Computed values

Task: estimate the transition-state theory on r²SCAN+rVV10 result for one Al adatom on strained Cu(100) (ε_xx = ε_yy = +3%) (remark: not checked against measurements; the prefactor is assumed, and may be tenfold off).
Answer: rate per path of the adatom exchange mechanism with a surface-layer atom at 25 °C 87000 s⁻¹, rate per path of the adatom exchange mechanism with a surface-layer atom at 100 °C 3.3e+06 s⁻¹, rate per path of the adatom exchange mechanism with a surface-layer atom at 250 °C 2.1e+08 s⁻¹ and rate per path of the adatom exchange mechanism with a surface-layer atom at 400 °C 2.2e+09 s⁻¹

Q: What does transition-state theory on PBEsol give for an isolated Sn adatom on Rh(110) (remark: the same calculation in r2SCAN+rVV10 missed its lab check on barriers; the prefactor is assumed, and may be tenfold off)?
A: The rate per path of the adatom exchange mechanism with a surface-layer atom at 25 °C is 0.00019 s⁻¹, the rate per path of the adatom exchange mechanism with a surface-layer atom at 100 °C is 0.30 s⁻¹, the rate per path of the adatom exchange mechanism with a surface-layer atom at 250 °C is 1400 s⁻¹ and the rate per path of the adatom exchange mechanism with a surface-layer atom at 400 °C is 140000 s⁻¹.

Q: What does transition-state theory on r²SCAN+rVV10 with PBEsol's prefactor give for a single Co adatom on the Ta(110) surface whose outermost layer is one-quarter Ti (remark: not checked against measurements; functionals disagree on its spin; the slab's magnetism may be an artefact; the added element's arrangement is assumed; the prefactor is assumed, and may be tenfold off)?
A: The rate per path of the adatom exchange mechanism with a surface-layer atom at 25 °C is 1.1e-12 s⁻¹, the rate per path of the adatom exchange mechanism with a surface-layer atom at 100 °C is 8.2e-08 s⁻¹, the rate per path of the adatom exchange mechanism with a surface-layer atom at 250 °C is 0.029 s⁻¹ and the rate per path of the adatom exchange mechanism with a surface-layer atom at 400 °C is 34 s⁻¹.

Q: What does transition-state theory on RPBE with r²SCAN+rVV10's prefactor give for one Mo adatom on strained Al(111) (ε_xx = ε_yy = +1.5%) (remark: not checked against measurements; functionals disagree on its spin; the prefactor is assumed, and may be tenfold off; only a scale, as the barrier is under 3 kT)?
A: The rate per path of the adatom exchange mechanism with a surface-layer atom at 250 °C is 3.4e+11 s⁻¹ and the rate per path of the adatom exchange mechanism with a surface-layer atom at 400 °C is 5.7e+11 s⁻¹.

Q: What does transition-state theory on PBEsol give for a single Ta adatom on Au(111) (remark: the same calculation in r2SCAN+rVV10 missed its lab check on barriers; the adatom is metastable, as it's lower once it enters or rearranges the surface; the prefactor is assumed, and may be tenfold off)?
A: The rate per path of the adatom exchange mechanism with a surface-layer atom at 25 °C is 1.2e+08 s⁻¹, the rate per path of the adatom exchange mechanism with a surface-layer atom at 100 °C is 1.4e+09 s⁻¹, the rate per path of the adatom exchange mechanism with a surface-layer atom at 250 °C is 2.3e+10 s⁻¹ and the rate per path of the adatom exchange mechanism with a surface-layer atom at 400 °C is 1.2e+11 s⁻¹.